| Crystal | Space group | Theory | Remark | Result | observed |
|---|---|---|---|---|---|
| Y₃InGa₃AlN₈ | No. 6 | PET-MAD-S 1.6+D3(BJ) (machine-learned potential) | - | G_VRH 46.51 GPa; VRH Young's modulus 125.9 GPa; highest phonon frequency at q = 0 for the cell used in the calculation 805.7 cm⁻¹; mixing energy relative to In₄Ga₃AlN₈ and Y₄Ga₃AlN₈ in the Pm structure 0.444 meV atom⁻¹; ν (Hill average) 0.354; v_L (polycrystal) 6.178 km/s | - |
| Sb₄Se₃Te₃ | No. 10 | PET-OMat-S+D3(BJ) (machine-learned potential) | - | G_VRH 21.76 GPa; VRH Young's modulus 54.51 GPa; ν (Hill average) 0.253; v_L (polycrystal) 3.220 km/s; polycrystalline transverse sound velocity 1.852 km/s; Debye temperature from elastic constants 199.4 K | - |
| Y3LuNi4Sb4 | P-43m | PET-OMat-S (machine-learned potential) | - | G_VRH 60.15 GPa; VRH Young's modulus 148.4 GPa; highest phonon frequency at q = 0 for the cell used in the calculation 201.0 cm⁻¹; mixing energy relative to LuNiSb and YNiSb in the F-43m structure 1.03 meV atom⁻¹; ν (Hill average) 0.234; v_L (polycrystal) 4.769 km/s | - |
| GeLu2TiO6 | R3 | MACE-MPA-0 (machine-learned potential) | - | G_VRH 49.24 GPa; VRH Young's modulus 131.7 GPa; elastic modulus C11 196.4 GPa; elastic modulus C12 112.2 GPa; elastic modulus C13 103.7 GPa; elastic modulus C33 183.7 GPa | - |
| Ta₂WMo₂ | No. 12 | PET-OMAD-S (machine-learned potential) | - | G_VRH 76.28 GPa; VRH Young's modulus 206.4 GPa; ν (Hill average) 0.353; v_L (polycrystal) 4.718 km/s; polycrystalline transverse sound velocity 2.247 km/s; Debye temperature from elastic constants 297.3 K | - |
| GaAl₅PAs₅ | No. 6 | PET-OMat-S (machine-learned potential) | - | G_VRH 40.40 GPa; VRH Young's modulus 101.3 GPa | - |
| HfWC | No. 156 | SevenNet-l3i5 (machine-learned potential) | - | G_VRH 84.02 GPa; VRH Young's modulus 226.3 GPa; elastic modulus C11 353.9 GPa; elastic modulus C12 167.3 GPa; elastic modulus C13 201.7 GPa; elastic modulus C33 366.4 GPa | - |
| TaNbP₂ | No. 44 | r²SCAN | - | G_VRH 112.6 GPa; VRH Young's modulus 285.4 GPa | - |
| BiSbSeTe2 | R3m | MACE-MPA-0+D3(BJ) (machine-learned potential) | - | G_VRH 18.37 GPa; VRH Young's modulus 47.04 GPa; elastic modulus C11 69.43 GPa; elastic modulus C12 22.14 GPa; elastic modulus C13 26.35 GPa; elastic modulus C33 41.31 GPa | - |
| Al₂NP | No. 156 | SevenNet-0 (machine-learned potential) | - | G_VRH 34.81 GPa; VRH Young's modulus 92.53 GPa; elastic modulus C11 103.5 GPa; elastic modulus C12 49.99 GPa; elastic modulus C13 93.72 GPa; elastic modulus C33 265.8 GPa | - |
| Ta₂Nb₂CN₃ | No. 156 | PET-OMat-S (machine-learned potential) | - | G_VRH 197.5 GPa; VRH Young's modulus 489.9 GPa; elastic modulus C11 561.4 GPa; elastic modulus C12 169.5 GPa; elastic modulus C13 164.1 GPa; elastic modulus C33 725.4 GPa | - |
| Pt₂Pd₃ | No. 71 | MACE-MPA-0 (machine-learned potential) | - | G_VRH 57.38 GPa; VRH Young's modulus 156.5 GPa | - |
| rock-salt PbTe | - | rev-vdW-DF2 | - | G_VRH 24.73 GPa; VRH Young's modulus 61.46 GPa; elastic modulus C11 109.4 GPa; elastic modulus C12 5.05 GPa; elastic modulus C44 14.22 GPa; ν (Hill average) 0.243 | shear modulus = 22 GPa (cubic, 293 K, polycrystal average from single-crystal data), Young's modulus = 54.1 GPa (300 K, from measured sound speeds, ultrasonic pulse-echo), C11 = 107.95 GPa (single crystal, 303.2 K), C12 = 7.64 GPa (altaite, 298 K), C44 = 13.43 GPa (single crystal, 303.2 K), Poisson's ratio = 0.26 |
| Cd2HgS2Se | Cm | Stillinger-Weber (force field) | - | G_VRH 31.97 GPa; VRH Young's modulus 81.42 GPa; ν (Hill average) 0.274; v_L (polycrystal) 4.106 km/s; polycrystalline transverse sound velocity 2.292 km/s; Debye temperature from elastic constants 256.9 K | - |
| Cd₄Zn₂Te₃S₃ | No. 5 | PET-MAD-S 1.6+D3(BJ) (machine-learned potential) | - | G_VRH 17.55 GPa; VRH Young's modulus 47.33 GPa; highest phonon frequency at q = 0 for the cell used in the calculation 283.1 cm⁻¹; mixing energy relative to Cd₂ZnTe₃ and Cd₂ZnS₃ in the C2 structure 45.92 meV atom⁻¹; ν (Hill average) 0.348; v_L (polycrystal) 3.748 km/s | - |
| NaH | No. 225 | r2SCAN+D3(BJ) | - | G_VRH 23.54 GPa; VRH Young's modulus 54.37 GPa; elastic modulus C11 55.66 GPa; elastic modulus C12 11.53 GPa; elastic modulus C44 24.58 GPa; ν (Hill average) 0.155 | - |
| Ag2Al2Se3S | C2 | MACE-MPA-0 (machine-learned potential) | - | G_VRH 16.44 GPa; VRH Young's modulus 44.60 GPa; highest phonon frequency at q = 0 for the cell used in the calculation 386.3 cm⁻¹; mixing energy relative to AgAlSe₂ and AgAlS₂ in the I-42d structure 6.803 meV atom⁻¹; ν (Hill average) 0.356; v_L (polycrystal) 4.018 km/s | - |
| CdHgSTe | No. 156 | SevenNet-l3i5 (machine-learned potential) | - | G_VRH 10.48 GPa; VRH Young's modulus 28.73 GPa; elastic modulus C11 50.86 GPa; elastic modulus C12 33.03 GPa; elastic modulus C13 26.02 GPa; elastic modulus C33 62.04 GPa | - |
| In2TeSe | R3m | MACE-MPA-0+D3(BJ) (machine-learned potential) | - | G_VRH 10.92 GPa; VRH Young's modulus 27.93 GPa; elastic modulus C11 49.68 GPa; elastic modulus C12 17.65 GPa; elastic modulus C13 9.43 GPa; elastic modulus C33 27.58 GPa | - |
| In₃Al₃As₂PBi₃ | No. 8 | r2SCAN+rVV10 | - | G_VRH 26.30 GPa; VRH Young's modulus 67.79 GPa; highest phonon frequency at q = 0 for the cell used in the calculation 401.5 cm⁻¹; mixing energy relative to InAlAsBi and InAlPBi in the R3m structure -0.305 meV atom⁻¹; ν (Hill average) 0.288; v_L (polycrystal) 3.903 km/s | - |
| Y₃GaO₆ | No. 146 | SevenNet-l3i5 (machine-learned potential) | - | G_VRH 56.43 GPa; VRH Young's modulus 149.1 GPa; highest phonon frequency at q = 0 for the cell used in the calculation 587.7 cm⁻¹; mixing energy relative to Y₂O₃ and Ga₂O₃ in the R-3c structure 54.54 meV atom⁻¹; ν (Hill average) 0.321; v_L (polycrystal) 6.350 km/s | - |
| TiPtSi₂ | No. 11 | PET-OMAD-S (machine-learned potential) | - | G_VRH 70.51 GPa; VRH Young's modulus 182.9 GPa | - |
| Cd₄Te₃S | No. 215 | CHGNet 0.3.0+D3(BJ) (machine-learned potential) | - | G_VRH 1.44 GPa; VRH Young's modulus 4.27 GPa; mixing energy relative to CdTe and CdS in the F-43m structure 11.28 meV atom⁻¹; ν (Hill average) 0.486; v_L (polycrystal) 3.098 km/s; polycrystalline transverse sound velocity 0.507 km/s | - |
| Nb₂Cd₃SbP₃ | No. 160 | PET-OMAD-S (machine-learned potential) | - | G_VRH 22.81 GPa; VRH Young's modulus 63.19 GPa; highest phonon frequency at q = 0 for the cell used in the calculation 396.1 cm⁻¹; ν (Hill average) 0.385; v_L (polycrystal) 4.523 km/s; polycrystalline transverse sound velocity 1.955 km/s | - |
| Mg₃ZnSi₂O₈ | No. 164 | MACE-MPA-0+D3(BJ) (machine-learned potential) | - | G_VRH 47.21 GPa; VRH Young's modulus 125.0 GPa; elastic modulus C11 153.1 GPa; elastic modulus C12 97.73 GPa; elastic modulus C13 65.14 GPa; elastic modulus C33 341.2 GPa | - |
| SnPbTe2 | P4/mmm | PBE | - | G_VRH 25.59 GPa; VRH Young's modulus 63.30 GPa; mixing energy relative to SnTe and PbTe in the Fm-3m structure 5.768 meV atom⁻¹; ν (Hill average) 0.237; v_L (polycrystal) 3.241 km/s; polycrystalline transverse sound velocity 1.903 km/s | - |
| Li₃AlGa₂O₆ | No. 12 | PBEsol | - | G_VRH 131.6 GPa; VRH Young's modulus 318.5 GPa; highest phonon frequency at q = 0 for the cell used in the calculation 714.6 cm⁻¹; mixing energy relative to LiGaO₂ and LiAlO₂ in the P4/mmm structure 3.360 meV atom⁻¹ | - |
| WMoC | No. 156 | PET-MAD-S 1.6 (machine-learned potential) | - | G_VRH 125.4 GPa; VRH Young's modulus 328.7 GPa; elastic modulus C11 460.8 GPa; elastic modulus C12 189.8 GPa; elastic modulus C13 205.5 GPa; elastic modulus C33 475.1 GPa | - |
| AlInGa₆Sb₆As₂ | No. 44 | PET-MAD-S 1.6 (machine-learned potential) | - | G_VRH 28.08 GPa; VRH Young's modulus 70.95 GPa; highest phonon frequency at q = 0 for the cell used in the calculation 332.0 cm⁻¹; mixing energy relative to InGa₃Sb₃As and AlGa₃Sb₃As in the Amm2 structure 1.440 meV atom⁻¹; ν (Hill average) 0.263; H_V (empirical estimate) 4.241 GPa | - |
| Fe2Co3Al | P4/mmm | EAM (force field) | - | G_VRH 62.70 GPa; VRH Young's modulus 165.4 GPa; elastic modulus C11 195.9 GPa; elastic modulus C12 141.8 GPa; elastic modulus C13 130.8 GPa; elastic modulus C33 176.7 GPa | - |
| Ti₄Ni₄Si₃Ge | No. 6 | SevenNet-l3i5 (machine-learned potential) | - | G_VRH 64.12 GPa; VRH Young's modulus 170.3 GPa; highest phonon frequency at q = 0 for the cell used in the calculation 369.9 cm⁻¹; mixing energy relative to TiNiGe and TiNiSi in the Pnma structure 2.595 meV atom⁻¹; ν (Hill average) 0.328; v_L (polycrystal) 6.455 km/s | - |
| GaAlAsSb | P3m1 | PBE | doubtful | G_VRH 27.08 GPa; VRH Young's modulus 69.47 GPa; elastic modulus C11 88.27 GPa; elastic modulus C12 45.57 GPa; elastic modulus C13 23.64 GPa; elastic modulus C33 117.5 GPa | - |